DFT results

Mo2CaO4 (space group Cmcm, no. 63), neutral Ca vacancy defect, 42-atom cell | DFT-HSE06 | density of electronic states g(E) within roughly 0.4 eV on either side of the Fermi level: 0.182 states/eV per atom
α-elemental tin (space group Fd-3m, no. 227) | DFT (LDA) | density of electronic states g(E) within roughly 0.4 eV on either side of the Fermi level: 0.097 states/eV per atom
LaSnO (space group P4/nmm) | rev-vdW-DF2 | density of electronic states g(E) within roughly 0.4 eV on either side of the Fermi level: 0.272 states/eV per atom
Pt2Mo3Nb3 (space group R32, no. 155) | GAM (remark: doubtful) | density of electronic states g(E) within roughly 0.4 eV on either side of the Fermi level: 1.145 states/eV per atom